Calculated properties

According to HSE06, a two-dimensional structure of Sn4S5Se3 has a theoretical bandgap energy of 1.74 eV.

According to SCAN, a (001)-oriented film of PbSe (thickness ~9 Å, Mg replacing the outermost Pb atoms) has an ionization potential of 5.19 eV.